First-principles data

optB86b-vdW predicts that Po3Se4S2 [P1] (remark: doubtful) has an electron effective mass m* of 0.21 m_e. r2SCAN gives LiCa2BiO [P4/mmm] an electron effective mass m* of 0.16 m_e. r2SCAN gives RbAg2RhF6 [R-3] an electron effective mass m* of 0.58 m_e. WC predicts that Li2BeSi [F-43m] has an electron effective mass m* of 0.42 m_e. SCAN predicts that ordered In0.25Al0.75Sb [P-4m2] has an electron effective mass m* of 0.15 m_e. PBEsol gives LiLuS2 [I4_1/amd] an electron effective mass m* of 0.33 m_e. r2SCAN+D4 predicts that ordered CdIn1.5Ga0.5O4 [R-3m] has an electron effective mass m* of 0.20 m_e. HSE06 gives ordered Cs0.5Rb0.5HI2 [I422] an electron effective mass m* of 0.32 m_e. HISS+SOC gives CaLaAgSeTe2 [Cmcm] an electron effective mass m* of 0.64 m_e. r2SCAN+D3(BJ) gives CaC4Se4 [I4_1/amd] (remark: doubtful) an electron effective mass m* of 0.61 m_e. r2SCAN gives RbLiMgS2 [I-4m2] an electron effective mass m* of 0.31 m_e. TASK gives SnGeS3 [R-3] (remark: doubtful) an electron effective mass m* of 0.83 m_e.